## amorphous SiO2 with 4.1 OH per nm², reaction O-[C3H9Si]* + Hf(OtBu)4 → O-Hf(OtBu)3* + [C3H9Si]OtBu (Hf(OtBu)4 = tetrakis(tert-butoxo)hafnium) at a full inhibitor layer of (dimethylamino)trimethylsilane (bound by SiMe3(NMe2) + H* → SiC3H9* + C2H7N; 2.8 per nm²), less one molecule per cell,, 1.45 nm² cell
optB88-vdW//r2SCAN+rVV10 results
remark: not checked against measurements; one patch of a glass that a learned potential made; the slab has a lower form
transition-state energy relative to the separated reactants: 1.70 eV
activation barrier relative to the adsorbed state: 3.08 eV
reaction energy before product desorption, relative to the separated reactants: 1.16 eV
ΔE<sub>r</sub> for non-interacting reactants going to non-interacting products: -0.19 eV

## clean (110) surface of tungsten, reaction Ta(NMe2)5 → Ta(NMe2)4* + NMe2* (Ta(NMe2)5 = pentakis(dimethylamido)tantalum) at a full inhibitor layer of bis(dimethylamino)dimethylsilane (bound by SiMe2(NMe2)2 → SiC4H12N* + C2H6N*; 1.3 per nm²), surface cell area 1.48 nm²
rev-vdW-DF2//r2SCAN+rVV10 results
remark: not checked against measurements; the inhibitors move aside, over an unknown barrier
transition-state energy relative to the separated reactants: 2.58 eV
activation barrier relative to the adsorbed state: 3.20 eV
ΔE‡ shift of the TS level by the inhibitor (inhibited − uninhibited, best site on each): 4.62 eV

## clean (110) surface of molybdenum, reaction Mo(PhEt)2 → C16H19Mo* + H* (by C-H scission; Mo(PhEt)2 = bis(ethylbenzene)molybdenum) at a full inhibitor layer of bis(dimethylamino)dimethylsilane (bound by SiMe2(NMe2)2 → SiC6H17N2* + ½ H2; 2.0 per nm²), less one molecule per cell,, surface cell area 1.54 nm²
optB88-vdW//r2SCAN+rVV10 results
remark: not checked against measurements; a spectator ligand has slipped on or left its metal; a structure isn't fully relaxed
transition-state energy relative to the separated reactants: -2.12 eV
ΔE‡ shift of the TS level by the inhibitor (inhibited − uninhibited, best site on each): 0.74 eV
reaction energy before product desorption, relative to the separated reactants: -2.60 eV

## amorphous Al<sub>2</sub>O<sub>3</sub> with 7.2×10¹⁴ OH/cm², reaction O-H* + MoO2Cl2 → O-MoO2Cl* + HCl at a full inhibitor layer of acetylacetone (enol) (bound by Hacac + OH* → C5H7O2* + H2O; 3.6 per nm²), less one molecule per cell,, surface cell area 1.11 nm²
rev-vdW-DF2//r2SCAN+rVV10 results
remark: not checked against measurements; one patch of a glass that a learned potential made; the slab has a lower form; the top may be a constrained point on the way into the layer
transition-state energy relative to the separated reactants: 0.01 eV